Calculated properties

| crystal | symmetry | system | method | result |
|---|---|---|---|---|
| Pd3Li3Al2 | Pmm2 | - | GGA-PBE | density of states within about 0.4 eV of the Fermi level 0.404 states/eV per atom |
| AgCu5Sn2 | Pmm2 | Ga_Sn (site 1 of 2), 25% Ga-doped | GGA-PBE | density of states within about 0.4 eV of the Fermi level 0.271 states/eV per atom |
| NbTa | R-3m | - | LDA | density of states within about 0.4 eV of the Fermi level 1.302 states/eV per atom |
| BaNb2O6Pb | Fm-3m | neutral Ba_i, 30-atom host supercell | GGA-PBE | density of states within about 0.4 eV of the Fermi level 0.328 states/eV per atom |
| Cd3S2Se | P-3m1 | Bi_S, 25% Bi-doped | GGA-PBEsol | density of states within about 0.4 eV of the Fermi level 0.143 states/eV per atom |
| Si4TaTi | Amm2 | - | r2SCAN+SOC | density of states within about 0.4 eV of the Fermi level 0.378 states/eV per atom |
| AuHf2Ti2Zn | Cm | - | r²SCAN | density of states within about 0.4 eV of the Fermi level 0.603 states/eV per atom |
| As2LaNi2 | Cmme | Cr_Ni (4-fold site), 1-in-12 replacement | MS2 | density of states within about 0.4 eV of the Fermi level 0.466 states/eV per atom; spin polarisation near the Fermi level 1.70 %; net spin moment of the cell 3.329 μB; largest spin moment on one atom 2.961 μB |